Calculated properties

We ran DFT (LDA) on KRbTiF4Cl2 in Cm, #8 and found that its energy of mixing ΔE_mix (reference states: Rb2TiF4Cl2 and K2TiF4Cl2, both in space group C2/m) is 3.707 meV atom⁻¹.